Ti(NMe2)4 adsorbed on GaN(0001), with NH2 on three in four of the top Ga atoms and NH3 on the rest, coverage 0.95 per nm², intact / r2SCAN+rVV10 (remark: not checked against measurements; the slab has an unscreened polarization field) / binding energy to the surface (negative if bound): -0.72 eV
ZrCp(NMe2)3 adsorbed on a free monolayer of MoS2, with one top S in 16 missing, coverage 0.72 per nm², intact / HSE06-D3//r2SCAN+rVV10 (remark: not checked against measurements; the gap nearly closes, so it's sensitive to the cell and method) / binding energy to the surface (negative if bound): -1.20 eV
Al(CH3CH(CH2)CH3)2I adsorbed on Al/Cu-terminated θ-CuAl2(101) / RPBE//rev-vdW-DF2 (remark: the same calculation in rev-vdW-DF2 missed its lab check; some starts fell apart, so it may be short-lived) / ΔE<sub>ads</sub> (negative for stable adsorption): -0.20 eV / ΔE<sub>form</sub> (ref. Al(s), CH<sub>4</sub>(g), HI(g), H<sub>2</sub>(g)): 5.14 eV
H2 adsorbed on Ru(0001) precovered with 5.9 CO per nm², 1.02 nm² cell / optB88-vdW//rev-vdW-DF2 (remark: the same calculation in rev-vdW-DF2 missed its lab check on clean surfaces) / ΔE<sub>ads</sub> (negative for stable adsorption): -0.38 eV